With ωB97M-V/SMD//B3LYP-D4, we obtain for the third intermediate of the wet etch of In2O3 by aqueous HF2⁻, for cleavage of the In-O bond of the cluster InF2(H2O)-OIn(OH)2(H2O) (3 further explicit waters, etchant at 1 mol/L, a path on which the metal first binds the new group; at this point: with the bond whole and a new group other than water on the metal) a Wiberg index of the scissile In–O bond to the leaving group of 0.21, an IAO atomic charge at the In centre of 1.65 e and an IAO charge q(O) of the leaving atom of -0.71 e.